DFT results

1. tetragonal SrZrO3 in I4/mcm: HSE computed min. direct gap 5.370 eV